Formula & Space group & Case & Method & Remark & Result \\
\hline
YScIn2N4 & Pmmm & Hf substitutional on Y (Hf_Y), site fraction 1/4 & RPBE & doubtful: it includes the strain energy of another functional's geometry & substitution energy E_sub -0.07 eV \\
MgZnSSe & I212121 & - & PBEsol0 & - & computed bandgap 3.90 eV \\